Computed values

| Crystal | Space group | Theory | Result |
|---|---|---|---|
| GaLi7Si | P3m1, No. 156 | r²SCAN | volume per atom 15.5 Å³ per atom |
| Sn3Na2 | P4_132, No. 213 | r²SCAN | magnetization M 0.00 μB/atom |
| Tl2O5C | Fmm2, No. 42 | r2SCAN+rVV10 | magnetization M 0.00 μB/atom |
| La2Sb | I4/mmm | r²SCAN | magnetization M 0.29 μB/atom |